First-principles data

crystal	symmetry	method	result
Ca2Cu	Pnma	r2SCAN+rVV10	vibrational free energy F_vib at T = 50 K 23 meV/atom; vibrational free energy F_vib at T = 100 K 18 meV/atom; vibrational free energy F_vib at T = 200 K -5 meV/atom; vibrational free energy F_vib at T = 298 K -41 meV/atom; vibrational free energy F_vib at T = 600 K -192 meV/atom; vibrational free energy F_vib at T = 1000 K -453 meV/atom
half-Heusler MgAuSn	-	r2SCAN	first moment of the normalized magnesium partial phonon density of states 205 cm-1; first moment of the normalized gold partial phonon density of states 86 cm-1; first moment of the normalized tin partial phonon density of states 118 cm-1
Sc3As2Te	I4/mmm	r2SCAN	intrinsic resistivity at 300 K 21.0 uOhm cm
Ca(N3)2	Fddd	r2SCAN	static k value 7.1